TiN(001)/monoclinic HfO2(010)/TiN(001) capacitor with excess oxygen (7.5 atoms/nm²), added Al atom (bonded to 5 O at 1.82 to 1.87 Å; 3.4 Å into the monoclinic HfO2(010) from the electrode's outer plane) at Al on Hf's site (3.4 Å into the monoclinic HfO2(010) from the electrode's outer plane) in a stack; r2SCAN ΔSCF (remark: atoms' shifts narrowly missed their lab check; one small model of the interface; the oxide's binding energies are probably too high); Al 2p CEBE (zero at EF, scale calibrated to one measured line): 74.32 eV
HfZrO4 (space group Cmmm), P on Hf's site; r2SCAN with HSE06 band edges (remark: such peaks were too low in GaN; this method missed its lab check on levels); free-to-bound emission peak (radiative hole capture, initial q = -1): 1.58 eV
the aqueous cleavage of the Si-N bond of Si(OSiH3)2(NH2)-NHSiH3 (a cluster model of silicon oxynitride) by OH⁻, 3 further explicit waters, etchant at 1 mol/L, associative path; r2SCAN-D4/SMD//B3LYP-D4 (remark: this method missed its lab check); ΔG of the reactant complex vs. separated reactants (25 °C): 27.6 kJ/mol; Gibbs energy of activation Δ‡G for TS1 measured from the isolated reactants (formation of the Si-O bond, 25 °C): 44.2 kJ/mol; Gibbs energy change from the separated reactants to the first intermediate (adduct) at 25 °C: 9.1 kJ/mol; relative free energy of the second transition structure (H transfer) at 25 °C, with the sum of the isolated reactants set to zero: 32.5 kJ/mol; Gibbs free energy of the second intermediate (adduct) relative to the separated reactants at 25 °C: 30.9 kJ/mol; Gibbs free energy of TS3 (Si-N bond cleavage) relative to the separated reactants at 25 °C: 33.2 kJ/mol
tetragonal P4mm KNbO3(001) ferroelectric capacitor with Rh(001) electrodes under short-circuit boundary conditions, 17 cation planes thick, ending in KO, fcc Rh strained to fit the film, abrupt single-domain model; r2SCAN+rVV10 (remark: not checked against measurements; a band edge is near the Fermi level in r2SCAN+rVV10, so carriers may spill into the film); out-of-plane zero-field polarization of the structure at the film center: 31.7 μC/cm²; electric displacement field at the center of the film: 30.8 μC/cm²
reaction of adsorbed NH3 with adsorbed F to give adsorbed NH2 and adsorbed HF on Mo(321) pre-covered with 7.2 F atoms per nm², 1.11 nm² surface supercell; rev-vdW-DF2 (remark: this method missed its lab check on clean surfaces' barriers); ETS − EIS, with the reactants adsorbed separately as the initial state: 1.38 eV; ΔΔE_TS (covered − clean, each vs. gas phase): 0.67 eV
α-cristobalite SiO2(101) with 4.9 single silanols per nm², Hf atom (in Cl2HHf; bonded to H and 2 Cl, and to 2 O of the surface) of the adsorbed product of the step O-HfCl3* + H2 → O-HfHCl2* + HCl (earlier: HfCl4 binds at O-H and loses Cl as HCl), coverage 0.61 per nm²; r2SCAN+rVV10 (remark: the product may have lower forms); bond length d(Hf-H): 1.84 Å; minimum Hf–Cl bond length: 2.32 Å; distance from Hf to its farthest bonded Cl neighbor: 2.40 Å; minimum Hf–O bond distance to the substrate: 1.92 Å; longest Hf–O bond length to the surface: 2.30 Å; vertical distance above the highest heavy atom of the adsorbate-free surface: 1.2 Å
otherwise bare GaN(11-20), reaction CH3* → CH2* + H* (decomposition of an adsorbed fragment; the group's H moves to a surface N atom that is three or more bonds from its site, and its C atom bonds to a surface Ga atom that is two bonds from its site) at two bonded surface atoms (Ga-CH3 and N-H), surface cell area 1.14 nm²; transition-state theory on rev-vdW-DF2//r2SCAN+rVV10 (remark: r2SCAN+rVV10 missed its lab check on barriers; a structure isn't fully relaxed); log10(k/s⁻¹) at 700 °C: 2.4; log10(k/s⁻¹) at 900 °C: 4.2; log10(k/s⁻¹) at 1100 °C: 5.5
CH3Br adsorbed on Al/Sc-terminated Al3Sc(111); rev-vdW-DF2; ΔE_ZPE,ads: 0.01 eV; net Bader charge of the adsorbate: -0.09 e; ΔΦ_ads at an area of 1.16 nm² per adsorbate: -0.52 eV; harmonic ν_max of the adsorbate: 3102 cm^-1
Al_B in free-standing monolayer h-BN; HSE06 (remark: such sites, shapes and spins missed their lab check); μ_spin, net, at charge 0: 0.0 Bohr magnetons; d(Al–N) to the nearest neighbour at q = 0: 1.72 Å; net atomic charge of Al from Bader analysis, charge state 0: 2.46 e; μ_spin, net, at charge -1: 1 Bohr magnetons; d(Al–N) to the nearest neighbour at q = -1: 1.82 Å; net atomic charge of Al from Bader analysis, charge state -1: 1.71 e
dissociative (e,2e) reaction of gas-phase ZnH(NH2) leading to neutral Zn(NH2) and the H⁺ ion; B2GP-PLYP-D3(BJ)//ωB97X-D3(BJ) (remark: not checked against measurements); thermodynamic threshold energy at 0 K: 16.96 eV
Si(100)-(2×1), with one OH and one H on each dimer, and every OH on the same side of the row, recoil ejection of Si(OH) from the surface, kick along the outward normal to the group Si(OH) as a whole, which has 3 Si-Si bonds to the surface and whose Si lies 2.04 Å below the highest atom, 1.18 nm² cell at 0 K, one trajectory after a recoil of 8.674 eV; r2SCAN molecular dynamics; magnetisation integrated within the Si(OH) group's atomic spheres at t = 8.67 fs: 0.00 Bohr magnetons; magnetisation integrated within the Si(OH) group's atomic spheres at t = 19.17 fs: 0.00 Bohr magnetons; magnetisation integrated within the Si(OH) group's atomic spheres at t = 29.67 fs: 0.01 Bohr magnetons; magnetisation integrated within the Si(OH) group's atomic spheres at t = 43.17 fs: 0.02 Bohr magnetons; magnetisation integrated within the Si(OH) group's atomic spheres at t = 59.67 fs: 0.00 Bohr magnetons; magnetisation integrated within the Si(OH) group's atomic spheres at t = 79.17 fs: 0.00 Bohr magnetons
Mg + Cl system (two neutral atoms in free space), lowest-energy electronic solution found, classical scattering integral over the repulsive part of the pair potential, energy as ECM; scalar-relativistic CCSD(T) (remark: not checked against measurements); elastic momentum-transfer cross section Qm at 100 eV: 2.87 Å²; elastic momentum-transfer cross section Qm at 300 eV: 1.49 Å²; elastic momentum-transfer cross section Qm at 1000 eV: 0.686 Å²; elastic momentum-transfer cross section Qm at 3000 eV: 0.275 Å²
(0001) surface of β-Si3N4 covered with NH2 (6.0 nm⁻²) and NH (6.0 nm⁻²), reaction N-SiH3* + NH2 → N-SiH2* + NH3 (hydrogen abstraction by a radical; following N-H* + SiH3(NiPr2) → N-SiH3* + HNiPr2; the grafted Si is bonded to one NH of the surface), 1.50 nm² surface cell; RPBE//r2SCAN+rVV10 (remark: not checked against measurements; no other adsorption site was searched); ΔE_ads of the pre-reaction complex (negative when bound): 0.02 eV
monoclinic hafnia, oxygen-site nitrogen, O site type: 3 × Hf at mean 2.08 Å, spin polarization 1 μB at q = +6 and 0 μB at q = +5, metastable minimum used for q = +5; HSE06 (remark: it has rearranged away from the named sites; an unsure charge correction; such energies were too low in their lab check); classical (Franck-Condon) emission energy for radiative electron capture at charge +6: 3.44 eV
gaseous Ni(OMe)2, name: dimethoxonickel; ωB97M-V//ωB97X-D3(BJ) (remark: not checked against measurements; spin-contaminated); vertical ionization potential: 9.43 eV
interstitial O in a non-crystalline In-Ga-Zn mixed oxide (In:Ga:Zn = 3:2:1 by moles of metal), at a site where it rests at charge 0 as a peroxide ion, with O bonded to In at 2.14 Å, In at 2.14 Å, and O bonded to Zn at 1.96 Å, In at 2.24 Å, Zn at 2.30 Å; r2SCAN (remark: a learned potential made the glass; not checked against measurements, and a related check on crystals missed; one site in one model); charge-state transition level (0/2−) referenced to the VBM: 0.40 eV
NiAl (space group Pm-3m), Al-ended (100) surface, unreconstructed; r2SCAN+rVV10 on rescaled PBEsol geometries (remark: not checked against measurements); specific surface energy (chemical potentials midway between the pure elements' limits): 2.36 J/m²
the reaction Al(CH3)2Cl* → Al(CH3)2* + Cl* on Al-terminated θ-CuAl2(001) precovered with 15.7 Al per nm², 1.46 nm² cell; RPBE//rev-vdW-DF2 (remark: this method puts whole depositions too far uphill; the surface itself rearranges); reaction energy at infinite separation of the adsorbed species: -0.14 eV
Si-terminated fluorite NiSi2(111) roughened by 0.5 monolayer of its own atoms on random lattice sites, 151 Å² surface cell, as-cut distance 0.78 Å from the topmost layer to the (Ni) layer beneath, average of 2 structures; r2SCAN + Boltzmann transport (remark: this method missed its lab check on pure metals); diffuse scattering fraction 1 - p (0 for specular scattering): 0.712; resistivity size-effect coefficient per surface, Δρ × t, thick-film limit: 21.59 μΩ cm nm
TiO2 with a rutile-type crystal structure, (101) film at -2% biaxial strain, space group P21/c, the ideal rutile cell's axes, single domain at 0 K and fixed strain; LDA (remark: the same calculation in r2SCAN+rVV10 missed its lab check; undoped rutile TiO2 comes out much too soft); ΔD/(ε0 ΔE) normal to the film between E = ±1 MV/cm: 212; P_ind normal to the film (E = 1 MV/cm): 18.70 μC/cm²; energy stored per unit volume at a through-thickness field of 1 MV/cm: 8.74 J/cm³
non-polar Pbcn phase of HfO2 with 3.12% of the cations replaced by Y and 3.12% by Ta, zero pressure, one Hf30YTaO64 SQS; PBEsol (remark: not checked against measurements); energy referenced to the polar Pca21 structure: 59.3 meV per formula unit
2×1-reconstructed clean Si(001), reaction SiH3CH3(g) → SiH2CH3* + H* (dissociative adsorption; SiH2CH3 goes to the Ge atom and H to the Si atom) at neighbouring atoms of two dimers in one row (bare Si and bare Ge), surface cell area 2.36 nm²; r2SCAN+rVV10; d(Si–Ge) at the TS (bond formed): 2.87 Å; d(H–Si) at the TS (bond formed): 1.68 Å; TS bond length of the Si–H bond that is cleaved: 1.77 Å; lower bound on the imaginary vibrational wavenumber of the transition state: 225 cm^-1
non-crystalline InGaZnO4 formed by cooling at 270 kelvin per picosecond, Zn atom (bonded to 3 O and 1 H; to 4 O without the defect; 1.76 Å from the defect) at an O vacancy holding one H (charge +1; as H on metal; the missing O was bonded to 1 In and 3 Zn; nearest metals Zn at 1.9 Å, Zn at 1.9 Å, Zn at 2.3 Å, In at 2.4 Å and Ga at 3.6 Å); r2SCAN (remark: such values missed their lab check; a learned potential made the glass); ⁶⁷Zn NQCC (C_Q): 19.6 MHz; quadrupole asymmetry parameter η: 0.19
Se-doped GaN (P63mc, 2.08% of N sites substituted, 9.2×10²⁰ cm⁻³), periodically doped with neutral impurities, r2SCAN cell parameters from before doping, excluding SOC; HSE06 on r2SCAN geometries (remark: not checked against measurements); relative band velocity at EF (doped/undoped, with the dopant-array band-folding correction): 1.01; unfolded spectral weight at the Fermi level: 94 %; Se contribution to the band at the Fermi level: 0.6 %; contribution of the replaced host atom to the band at the Fermi surface before doping: 1.4 %
cyclo[CH2CH2CHCHCH2CHCHCH]_ads → cyclo[CH2CHCHCHCH2CHCHCH]_ads + H_ads at the rhodium (111) surface; rev-vdW-DF2; C-H bond length in the transition state (breaking bond): 1.48 Å; magnitude of the TS imaginary frequency with the slab atoms held fixed: 878 cm^-1; Bader charge on the adsorbate in the transition state (net): -0.15 e; zero-point energy correction to the forward activation energy: -0.14 eV
dissociation of adsorbed SiH2Br2 into SiH2Br* and Br* on Si-terminated NbSi2(10-12); RPBE//rev-vdW-DF2 (remark: not checked against measurements); reaction energy at infinite separation of the adsorbed species: -0.74 eV
hydrogenated amorphous silicon carbide (SiC:H) with 42% H (modelled as Si40C44H60), reaction Si-Si + H2 → Si-H + H-Si of one molecule with one Si-Si bond, at one 2.4 Å bond picked for a low transition state, with the attacked Si bonded to 3 C and 1 Si, and the leaving Si to 3 C and 1 Si at angles of 96°, 101° and 118° to the bond; transition-state theory on r2SCAN+rVV10 (remark: not checked against measurements; the glass is a bond-switching model; other bonds change too; the highest of 2 saddles; no tunnelling or back reaction); base-10 logarithm of the ZPE-inclusive rate prefactor in s⁻¹ at 25 °C: 10.0; log10 rate coefficient (s⁻¹, molecule already at the bond, 400 °C): -5.8; log10(r/s⁻¹) for the per-bond rate r at 400 °C and an equilibrium gas pressure of 1 bar: -8.7; base-10 logarithm of the ZPE-inclusive rate prefactor in s⁻¹ at 400 °C: 9.7; log10 rate coefficient (s⁻¹, molecule already at the bond, 900 °C): 0.6; log10(r/s⁻¹) for the per-bond rate r at 900 °C and an equilibrium gas pressure of 1 bar: -2.3
Al (space group Fm-3m), Cu-N pair (Cu on Al's site and interstitial N), 108-site supercell; r2SCAN; Cu–N interatomic distance (most energetically favourable geometry identified): 3.38 Å
gas-phase atomization of SeS to Se + S; B2GP-PLYP-D3(BJ)//ωB97X-D3(BJ) (remark: not checked against measurements); dissociation energy at 0 K: 3.77 eV
reaction Ru(EtCp)(dmpd)* → Ru(CH3C(CH)CHC(CH2)CH3)(EtCp)* + H* on Ru(0001) precovered with 5.0 O per nm², 1.59 nm² cell, dmpd: 2,4-dimethylpentadienyl; harmonic transition-state theory on r2SCAN+rVV10//rev-vdW-DF2 (remark: the same calculation in rev-vdW-DF2 missed its lab check on clean surfaces' barriers; any barrier to entering the layer is left out; may be too fast, as any rise to the separated fragments isn't counted); log10(sr) at 300 °C, with sr the reactive sticking coefficient without blocking by the layer: 0.0
4H-silicon carbide, silicon-site barium, 4H structure, k site of the Si sublattice, defect charge -2, phonon-carrier scattering excluded, isotropic average; r2SCAN + T-matrix and Boltzmann transport (remark: this method missed its lab check on dopants that give free carriers; the defect's scattering is probably a little low); defect concentration nd that lowers κL by 10% at room temperature: 1.6e+18 cm^-3; defect concentration nd that lowers κL by 50% at room temperature: 2.9e+19 cm^-3
In2O3(111) (bixbyite, hydroxylated, 3.4 bridging OH/nm²), band of the rock of CH3 bonded to Si (mixed with the antisymmetric Si-C stretch of CH3 bonded to Si; the 2nd highest in wavenumber of 3 such; 2 modes per cell) at the reacting site after the step O-H* + SiMe3(NMe2) → O-SiMe3* + HNMe2, 1.8 nm² supercell; PBEsol (remark: not checked against measurements; the product may have lower forms; rough, from few k-points); in-plane IR intensity per cell (x + y): 57 km/mol